With r2SCAN+rVV10 + harmonic transition-state theory on rescaled r2SCAN geometries and vibrations, we obtain for diffusion of interstitial phosphorus in Ti2AlC (P6_3/mmc, No. 194) (in the slowest direction, along [001]) (remark: not checked against measurements; most of the impurity would be trapped at vacancies, so a measured diffusivity would be lower) a common logarithm of the diffusion constant in m² s⁻¹ at 100 °C of -83.5, a common logarithm of the diffusion constant in m² s⁻¹ at 400 °C of -48.9, a common logarithm of the diffusion constant in m² s⁻¹ at 800 °C of -32.8, an Arrhenius activation energy E_a of diffusion at 400 °C of 5.75 eV and a common logarithm of the diffusion frequency factor D₀ in m²/s at 400 °C of -5.8.

With r2SCAN, we obtain for an O atom (neighbours In at 2.09 Å (which has 5 O), In at 2.10 Å (5 O), In at 2.27 Å (6 O), In at 2.34 Å (5 O); 2.43 Å from the defect) at an O vacancy holding one H (charge -1; as H on metal; the missing O was bonded to 4 In; nearest metals In at 2.0 Å, In at 2.2 Å, In at 2.3 Å, In at 2.4 Å and Zn at 3.3 Å) in a-InZnO (In:Zn = 5:1) (remark: not checked against measurements; a learned potential made the glass; it may ionize in a larger cell; metals trap two of the electrons, and in HSE06 such forms are almost never as stable as charge +1; without the cell's charged background, about 0.2 eV higher per unit of positive charge; with the core hole its sign may differ) an O 1s XPS binding energy shift (initial-state approximation) referenced to the mean of all O sites in the defect-free film of 0.12 eV and an initial-state ΔBE(O 1s) vs. the same atom without the defect of 0.36 eV.

Calculations on an O atom (neighbours Ga at 1.83 Å (which has 4 O), Ga at 1.87 Å (4 O), In at 2.20 Å (6 O); 3.54 Å from the defect) at interstitial H (charge -1; as H on metal; nearest metals Zn at 1.6 Å, Zn at 1.8 Å, In at 2.6 Å, Ga at 3.1 Å and Ga at 3.4 Å) in amorphous In-Ga-Zn-O (In:Ga:Zn = 2:3:1) with r2SCAN ΔSCF (remark: not checked against measurements; a learned potential made the glass; usually not the lowest form at this charge; includes a lasting rearrangement of the glass; without the cell's charged background, about 0.2 eV higher per unit of positive charge) yield an O 1s XPS binding energy shift vs. the mean over O atoms in the defect-free film of 0.38 eV.

With r2SCAN-D4/SMD//B3LYP-D4 with 12 explicit outer waters, we obtain for the aqueous deprotonation reaction [Ba(C4H5O6)(H2O)8]⁺ → [Ba(C4H4O6)(H2O)6] + H⁺ + 2 H2O (ligand, in any protonation state: L-tartrate) (remark: the same calculation in ωB97M-V/SMD missed its lab check; the method's mean absolute error on like measurements is 2.6 log units) an acid ionization constant (pK_a) at 25 °C of -1.2.

Calculations on the hafnium-hafnium pair (Hf_Al–Hf_Al) in AlN (charge +1, spin 1/2, about Cs symmetry, nucleus: N with 3 Al at 1.88 to 1.89 Å and 1 Hf at 2.08 Å, 2.08 Å from the atom with the most spin, mean of 2 alike) with DD-PBE0 on HSE06 geometries yield a ¹⁴N Fermi contact hyperfine constant of 7.67 MHz, a nitrogen-14 anisotropic hyperfine parameter (A∥ − a)/2 of 1.47 MHz, a quadrupolar coupling constant C_Q for nitrogen-14 of -0.94 MHz and a spin density integrated over the atom's Voronoi cell of 0.030 electrons.

Calculations on gaseous SiMe(NC4H8) (name: methyl(pyrrolidino)silicon) with binary-encounter-Bethe (BEB) theory on G0W0 levels//ωB97X-D3(BJ) (remark: not checked against measurements) yield a total cross section for ionization by electron impact at 10 eV of 0.711 Å², a total cross section for ionization by electron impact at 12 eV of 1.61 Å², a total cross section for ionization by electron impact at 15 eV of 3.85 Å², a total cross section for ionization by electron impact at 20 eV of 8.41 Å², a total cross section for ionization by electron impact at 30 eV of 14.8 Å² and a total cross section for ionization by electron impact at 50 eV of 19.7 Å².

Calculations on the calcium-vacancy pair (Ca_Ga–V_Ga) in GaN (net spin 2 μB at charge -2 and 1 μB at charge -3) with DD-r2SCAN (remark: one charge is never the lowest (negative U); the pair isn't bound at some charges) yield an offset ΔQ of the potential energy curve minima for charge states -2 and -3 of 1.71 amu^½ Å and a ΔR_max between charge states -2 and -3 of 0.11 angstrom.

With r2SCAN, we obtain for a Zn atom (bonded to 4 O at 1.86 to 2.02 Å) in amorphous In-Ga-Zn-O (In:Ga:Zn = 2:1:2) (defect-free, quenched sample 7) (remark: such values missed their lab check; a learned potential made the glass) a ⁶⁷Zn NQCC (C_Q) of 29.7 MHz and an electric field gradient asymmetry parameter of 0.18.

With harmonic transition-state theory on optB88-vdW//rev-vdW-DF2, we obtain for the formation of 2 SiH3* from Si2H6* on Mo(110) at a precoverage of 1.7 (CH3)3CN nm⁻² (1.75 nm² cell) (remark: the same calculation in rev-vdW-DF2 missed its lab check on clean surfaces' barriers; the path may rise further; only an estimate, as no saddle converged; further bonds break past the saddle) a log10 of the reactive uptake coefficient at 300 °C, excluding site blocking by the layer of -5.2.

Calculations on Pd in place of one Ti atom 4.2 Å below the Al-terminated γ-TiAl(110) surface (indices of the four-atom cell) with rev-vdW-DF2 (remark: this method missed its lab check on pure metals) yield a substitution energy of Pd for Ti relative to bulk Pd and bulk Ti of -0.39 eV.

With PBEsol on r2SCAN geometries, we obtain for yttrium on the tantalum site in TaSi2 (P6_222, No. 180) (rich limits set by the pure elements or spontaneous vacancies, ignoring other compounds) (remark: not checked against measurements) a solution energy of Y under Ta-rich conditions, relative to bulk Y of 1.36 eV and a solution energy of Y under Si-rich conditions, relative to bulk Y of -0.39 eV.

With r2SCAN, we obtain for Cl diffusion along the Σ7 (321)[-111] symmetric tilt grain boundary in fcc Cu (remark: this method missed its lab check) a ΔE for moving the solute from its most stable bulk Cu site to the segregation site (negative = downhill) of -1.06 eV.

With DD-PBE0 on HSE06 geometries, we obtain for the aluminum-hydrogen pair (Al_Ti–H_i) in rutile TiO2 (charge -1, spin 1/2, about C1 symmetry, nucleus: Ti with 6 O at 1.97 to 2.04 Å, with the most spin) (remark: not checked against measurements) a ⁴⁷Ti quadrupolar coupling constant of 20.7 MHz.

Calculations on the reaction Al(acac)I* → Al(acac)* + I* on Al-terminated Ni2Al3(10-11) (acac: acetylacetonate) with r2SCAN+rVV10//rev-vdW-DF2 (remark: the same calculation in rev-vdW-DF2 missed its lab check; the saddle is mainly another motion than the bond's breaking) yield a reaction barrier measured from the adsorbed reactant of 0.48 eV.

Calculations on the reaction Ir(hfac)(CO)2* → Ir(CF3C(O)CC(CF3)O)(CO)2* + H* on Ir(211) precovered with 7.7 CO per nm² (1.82 nm² cell, hfac: hexafluoroacetylacetonate) with rev-vdW-DF2 yield a length of the breaking C-H bond in the transition state of 1.58 angstrom, a modulus of the imaginary harmonic frequency of the transition structure on a rigid slab of 829 1/cm, a q_ads(TS), net Bader charge of -0.51 e and a zero-point energy contribution to the forward activation barrier of -0.16 eV.

With HISS, we obtain for scandium on the germanium site in rutile GeO2 (P4_2/mnm, No. 136) (net spin 1 μB at charge 0 and 0 μB at charge -1) an offset ΔQ of the potential energy curve minima for charge states 0 and -1 of 2.37 amu^½ Å and a ΔR_max between charge states 0 and -1 of 0.17 angstrom.

With r2SCAN on HSE06 geometries, we obtain for the aluminum-aluminum pair (Al_Hf–Al_Hf) in polar orthorhombic HfO2 (Pca2_1, No. 29) (charge -1, spin 1/2, about C1 symmetry, nucleus: O with 1 Al at 1.87 Å and 2 Hf at 2.15 to 2.26 Å, 2.85 Å from the atom with the most spin) (remark: this charge is never the stable one; the electron may be partly the host's own) a nuclear quadrupole coupling constant of ¹⁷O of 2.46 MHz and a spin density integrated over the atom's Voronoi cell of 0.040 electrons.

With r2SCAN+rVV10, we obtain for the band of the rock of CH3 bonded to Si (the highest in wavenumber of 3 such; 3 modes per cell) at the reacting site before the step O-SiMe3* + InMe3 → O-InMe2* + SiMe4 (earlier: SiMe3(NMe2) binds at O-H and loses NMe2 as HNMe2) on SiO2(101) (α-cristobalite, 4.9 single silanols/nm²) (1.6 nm² cell) (remark: such values missed their lab check in r2SCAN+rVV10) an intensity-weighted ⟨ν̃_harm⟩ of 857 1/cm and a ν̃_harm with H replaced by ²H of 751 1/cm.

Calculations on the aqueous reaction H3PO4 + Ti(OH)3(OSiF3) → SiF3(OP(O)(OH)2) + Ti(OH)4 (undissociated molecules at 1 mol/L in pure water, no explicit solvent) with r2SCAN-D4/SMD//B3LYP-D4 (remark: checked against only a few measurements) yield a free energy of reaction ΔG_r (T = 25 °C) of 39.7 kJ mol⁻¹.

Calculations on a S adatom on Ti(0001) with PBEsol (remark: the program warned about an electronic state) yield a nearest-neighbor Ti distance at the lowest-energy site of 2.35 angstrom, an adsorption height at the most stable site, measured from the clean surface's topmost atom of 1.52 angstrom and an absolute Hirshfeld spin moment of the adatom at its most stable site of 0.01 μB.

Calculations on V_O+F near the a-Al2O3/SnO(001) interface (2.7 Å into the SnO from interface 1) with HISS (remark: one site in one model; one charge is only metastable; its depth differs with its charge; the same calculation in HSE06 missed its lab check) yield a defect transition level (+1/0) above E_V of SnO of 0.99 eV, a defect transition level (+1/-1) above E_V of SnO of 0.92 eV and a defect transition level (0/-1) above E_V of SnO of 0.84 eV.

With rev-vdW-DF2, we obtain for the reaction Ru(acac)2(CO)2* → Ru(CH3C(O)CHC(CH2)O)(acac)(CO)2* + H* on Ru(0001) precovered with 5.0 O per nm² (1.59 nm² cell, acac: acetylacetonate) a length of the breaking C-H bond in the transition state of 1.45 angstrom, a modulus of the imaginary harmonic frequency of the transition structure on a rigid slab of 813 1/cm, a q_ads(TS), net Bader charge of -0.71 e and a zero-point energy contribution to the forward activation barrier of -0.11 eV.

Calculations on the Si vacancy plus 4 H near the interface of SiO2 on Si0.75Ge0.25(001) pseudomorphic to Si (3.5 Å into the Si0.75Ge0.25 from interface 1) with HSE06 (remark: one site in one model; shallow levels aren't counted) yield a lowest-energy charge state over the entire Si0.75Ge0.25 bandgap of 0.00 e.

Calculations on the reaction Sc(cyclo[C(CH2)CHCHCHCH])(MeCp)2* → Sc(MeCp)2* + cyclo[C(CH2)CHCHCHCH]* on Sc/Si-terminated ScSi(010) (axes c < a < b) with optB88-vdW//rev-vdW-DF2 (remark: this method puts whole depositions too far uphill; an adsorbate's ring lies on the surface, and has nearly left its metal) yield a ΔE of reaction with adsorbates at infinite separation of -0.31 eV.

Calculations on a Ti atom (bonded to 5 N at 1.93 to 2.14 Å; 2.3 Å from the defect's centre; 0.3 Å into the electrode from the electrode's outer plane) at an O vacancy (2.1 Å into the amorphous Al2O3 from the electrode's outer plane) in a stack of amorphous Al2O3 between TiN(001) electrodes with 5.2 more O per nm² with LAK ΔSCF on r2SCAN geometries (remark: atoms' shifts narrowly missed their lab check; one small model of the interface; the stack has a lower, rebuilt form) yield a Ti 2p3/2 core-electron binding energy (CEBE) from the Fermi level, with one-line calibration to experiment of 455.20 eV and an E_B(Ti 2p) − mean E_B(Ti 2p, defect-free electrode interior) of 0.28 eV.

Calculations on SiH2I2* dissociation to SiH2I* and I* on the Co/Si-terminated CoSi(100) surface at a preadsorbed Cl coverage of 8.5 nm⁻² (1.17 nm² cell) with harmonic transition-state theory on rev-vdW-DF2 (remark: this method missed its lab check on clean surfaces' barriers; the surface itself rearranges; the layer rearranges into a higher form than its reference, and a lower one may exist; the saddle has no imaginary mode on a rigid slab; the barrier may be too low, as DFT didn't follow the whole path) yield a base-10 logarithm of the per-site reverse rate constant in s⁻¹ at 300 °C and unit coverages of 2.4.

Calculations on an ordered substitutional alloy with Ir occupying 1/8 of the Ti sites in TiN (Fm-3m, No. 225) (neutral Ti7IrN8 cell of symmetry Fm-3m, in tension along [100], other stresses relaxed) with r2SCAN yield an energy relative to the unstrained structure at 27.5% tensile strain of 252.9 meV per atom.

With r2SCAN+rVV10, we obtain for the reaction In-O + HBr → In-Br + H-O of one molecule with one In-O bond in amorphous phase of In2O3 (at one 2.24 Å bond picked as typical, with the attacked In bonded to 6 O, and the leaving O to 4 In at angles of 90°, 110° and 167° to the bond, in the product) (remark: a learned potential made the glass; other bonds change too; the molecule falls apart with no barrier) an interatomic distance from the attacked In center to the leaving-group O of 3.47 angstrom, an In(attacked)–Br(molecule) distance of 2.62 angstrom, a Br–H distance (Br from the molecule, H the transferred atom) of 2.14 angstrom and a separation between the departing oxygen and the hydrogen being transferred of 0.98 angstrom.

With transition-state theory on HSE06-D3(BJ)//r2SCAN+rVV10, we obtain for the etch step H2O2(g) → H2O (near the surface, with no covalent bond to it) + O (on the site's own Si and its neighbour Si), with the surface's Si-Si (the named bond) parted (the first reaction of H2O2 near the Si-Si chain bond of (*Si)(*SiH)2Si(OH)) on Si(110) with a monolayer of H (one on each outermost Si atom) (1.25 nm² cell) (remark: r2SCAN+rVV10 missed its lab check on barriers; a structure isn't fully relaxed; another bond may react more easily) a log10 of the rate of passage through the TS in s⁻¹ per free site from the gas-phase reactant at 1 Torr and 25 °C of -11.7, a log10 of the rate of passage through the TS in s⁻¹ per free site from the gas-phase reactant at 1 Torr and 250 °C of -5.6, a log10 of the rate of passage through the TS in s⁻¹ per free site from the gas-phase reactant at 1 Torr and 600 °C of -2.2, a log10(k/s⁻¹) for barrier crossing from the adsorbed state at 25 °C of -6.5, a log10(k/s⁻¹) for barrier crossing from the adsorbed state at 250 °C of 1.7 and a log10(k/s⁻¹) for barrier crossing from the adsorbed state at 600 °C of 6.1.

With ωB97X-D3(BJ), we obtain for the gas-phase protolysis W((CH3)3CN)2(N(CH3)2)2 + N2H4 → W((CH3)3CN)2(N(CH3)2)(NH2NH) + HN(CH3)2 a 298 K reaction entropy at 1 bar of 10.9 J/(mol K) and a ΔZPE of reaction of 1.0 kJ mol⁻¹.

Calculations on an O vacancy near the interface of HfO2/SiO2 on Si0.5Ge0.5(001) strained to Si (1.1 Å into the amorphous SiO2 from interface 1, the upper (001) face of Si0.5Ge0.5 against SiO2, total charge 0, reaction: Si-Si + H2O → Si-OH + H-Si) with RPBE (remark: one path at one site in one model; may include a change elsewhere in the stack; not checked against measurements) yield an E_a (forward) of 0.93 eV, a backward barrier of 2.20 eV and a ΔE_rxn of -1.27 eV.

Calculations on gaseous NFBr2 (name: dibromofluoroamine) with ωB97M-V//ωB97X-D3(BJ) yield a Br 4p content of the strongly stretched anion's excess-electron orbital of 93 %, a N 2p content of the strongly stretched anion's excess-electron orbital of 5 % and a root-mean-square radius of the extra electron's orbital in the much stretched anion of 1.5 Å.